DFT results

Q: What does r2SCAN+D3(BJ) give for SSb4Te5 (space group Cm)?
A: The calculated energy band gap is 0.2 eV.

Task: estimate the PBEsol+DMFT result for AgHf3Mn2 (space group P4/mmm).
Answer: max. long-lived d moment (PM state) 0.315 μB, max. d-shell μ_inst 1.806 μB and quasiparticle mass enhancement 1/Z 1.253

Task: estimate the PBEsol result for the (11-20) surface plane of BaF6Mo (space group R-3) (15.9 Å thick film).
Answer: density of states within about 0.2 eV of the Fermi energy 0.791 states/eV per atom, spin polarization around the Fermi energy 100 % and largest local magnetic moment (spin contribution) 1.390 μB

Q: What does SevenNet-0 (machine-learned potential) give for Co3GeTi2 (space group P6_3/mmc)?
A: The E_f is -0.5 eV/atom.

Q: What does PET-OMAD-S (machine-learned potential) give for the Zr_Nb⁰ defect in NbZr2 (space group P4/nmm) (supercell of 24 atoms, under niobium-rich conditions)?
A: The defect formation energy is 0.2 eV.

Task: estimate the r2SCAN result for GeNiRuSi (space group P2_1).
Answer: cell volume per atom 13 Å3/atom

Task: estimate the BEEF-vdW result for the (100) surface plane of BBe4 (space group P4/nmm) (5.0 Å thick film).
Answer: density of states within about 0.2 eV of the Fermi energy 0.236 states/eV per atom

Task: estimate the PBEsol result for Sn substituting for Al in YMnAlS4 (space group Imma) (1 in 4) (remark: not the ground state).
Answer: density of states within about 0.4 eV of the Fermi energy 0.166 states/eV per atom, spin polarization around the Fermi energy 43.48 %, net magnetic moment of the simulation cell (spin only) 18.95 μB and largest local magnetic moment (spin contribution) 4.198 μB